Interstitial carbon (C(i)) diffusion in Ni3Al intermetallic in Pm-3m (C surrounded by 4 Ni and 2 Al at the rate-determining saddle point for three-dimensional diffusion) was studied in r²SCAN (remark: run without spin, though r2SCAN would give the crystal moments), where its shortest C-Ni interatomic distance equals 1.72 Å, its shortest C-Al interatomic distance equals 2.15 Å, its shortest distance from C to any Ni site of the undistorted host lattice equals 1.28 Å and its jump length λ of the carbon atom equals 2.49 Å.
Within r²SCAN, the interstitially C-doped Σ5 (310)[001] symmetric tilt GB in CsCl-type NiAl (3.86 solutes per nm² of boundary) is found to have a d_min(C-Ni) of 2.06 Å, a d_min(C-Al) of 2.24 Å and a GB expansion along the plane normal, referenced to the clean GB of 0.08 Å.